| crystal | space group | system | method | remark | result |
|---|---|---|---|---|---|
| AgSn₂As₃ | Cc, #9 | holes | r²SCAN+SOC | The undoped crystal's own electrons and holes change the coefficient by 10 μV/K or more up to 10¹⁹ per cm³ at 300 K, up to 10²⁰ at 600 K and up to 10²⁰ at 900 K, and the second set's often at heavier doping and lower temperature too. Those values, of which some even have their sign reversed, hang on the overlap, and on giving electrons and holes the same relaxation time. r2SCAN can close a real gap. HSE06 gives these bands a gap of 0.04 eV | (S²σ/τ)_max at T = 600 K subject to abs(S) ≥ 100 μV/K 13 ×10¹⁰ W/(m K² s); (S²σ/τ)_max at T = 900 K subject to abs(S) ≥ 100 μV/K 21 ×10¹⁰ W/(m K² s) |
| Cr3Ga | Pm-3n | - | r2SCAN meta-GGA | - | orientation-averaged linear CTE (1000 K) 15.2 ppm/°C |
| half-Heusler ZrPdSn | - | holes | r²SCAN+SOC | The undoped crystal's own electrons and holes change the coefficient by 10 μV/K or more up to 10¹⁹ per cm³ at 600 K and up to 10²⁰ at 900 K, and the second set's often at heavier doping and lower temperature too. Those values, of which some even have their sign reversed, hang on the gap, and on giving electrons and holes the same relaxation time. HSE06 gives these bands a gap of 0.63 eV | absolute Seebeck coefficient S(T = 900 K) at doping level N = 1e+18 cm⁻³ -66 μV K⁻¹; absolute Seebeck coefficient S(T = 900 K) at doping level N = 1e+19 cm⁻³ 117 μV K⁻¹; absolute Seebeck coefficient S(T = 900 K) at doping level N = 1e+20 cm⁻³ 318 μV K⁻¹; absolute Seebeck coefficient S(T = 900 K) at doping level N = 1e+21 cm⁻³ 153 μV K⁻¹ |
| CaCu2O4 | I41/a | at 300 K | r2SCAN meta-GGA | - | phonon thermal conductivity along the a axis 15 W/mK; lattice thermal conductivity κ_l in the b direction 15 W/mK; phonon thermal conductivity parallel to c 20 W/mK |